Calculated properties

According to HSE06 on r2SCAN geometries, a Ga atom (bonded to 4 O; 2.99 Å from the defect) at an O vacancy holding one H (charge -1; as H on metal; the missing O was bonded to 2 In and 1 Zn; nearest metals In at 1.8 Å, In at 1.8 Å, Zn at 2.0 Å, Ga at 3.0 Å and Ga at 3.4 Å) in amorphous InGaZnO4 (cooled at 3 K/ps) (remark: such values missed their lab check; a learned potential made the glass; metals trap two of the electrons, and in HSE06 such forms are almost never as stable as charge +1; the sign means little, as η is near 1) has a quadrupole coupling C_Q of ⁷¹Ga of 17.6 MHz.